{"compound": "TaNi5", "space_group": "F-43m", "method": "r2SCAN", "mass density [g/cm^3]": 11.37, "atomisation energy per atom [eV atom⁻¹]": 5.41, "density of states at the Fermi level [per eV per atom]": 0.682}
{"compound": "hexagonal Sm₂BiSb", "space_group": "P6₃/mmc", "system": "(101̄1)-oriented surface", "method": "r2SCAN", "surface energy [J/m²]": 0.90}
{"compound": "orthorhombic calcium metatantalate", "system": "carriers: electrons", "method": "HSE06 with spin-orbit coupling where it matters, over all directions", "electron band mass [mₑ]": 1.58}
{"compound": "Chevrel-phase YMo6S8", "space_group": "R-3", "method": "r2SCAN", "elastic shear modulus [GPa]": 47, "elastic modulus [GPa]": 121}
{"compound": "CsPt2Te3", "space_group": "R-3m", "system": "(0001) surface", "method": "r2SCAN+rVV10", "E_vac − E_VBM [eV]": 3.42}
{"compound": "orthorhombic RbPSeS₂", "space_group": "Immm", "method": "r2SCAN+rVV10", "mass density [g/cm^3]": 3.12, "energy relative to the most stable decomposition products [meV/atom]": 7, "atomisation energy per atom [eV atom⁻¹]": 3.40}
{"compound": "monoclinic MnScHf₃N₅", "space_group": "Cm", "system": "neutral Mn vacancy (V(Mn)), Mn-rich", "method": "r2SCAN", "E_form [eV]": 0.15}
{"compound": "triclinic Nb₂O₄(CO₃)", "space_group": "P1̄", "method": "r2SCAN", "mass density [g/cm^3]": 4.01, "energy relative to the most stable decomposition products [meV/atom]": 24, "atomisation energy per atom [eV atom⁻¹]": 6.42}